According to DFT-r2SCAN, the (10-10) surface of D019 Ti3Sn (P63/mmc) (10.1 Å film) has a surface energy σ of 1.66 J m-2.
According to DFT-r2SCAN, a (0 1 0)-oriented surface of Sr2CoReO6 (P2_1/c, #14) (11.0 Å film) (remark: not the ground state; doubtful) has a ⟨dNN⟩ of 1.986 Å, a slab thickness between the outermost nuclei of 10.56 Å and a smallest interatomic separation of 1.745 Å.
According to r2SCAN+SOC, a (1 1 0)-oriented surface of Cu2SnS2Se (Cmc2_1, #36) (17.3 Å film) (remark: doubtful: the gap is so narrow that the bands may be crossed or inverted) has a theoretical E_gap of 0.13 eV.
At the r2SCAN+SOC level, the neutral Rh self-interstitial in La6RhZn2 (P-62m, #189) (27-atom cell) shows a DOS near EF (about ±0.4 eV) of 1.104 states/eV per atom.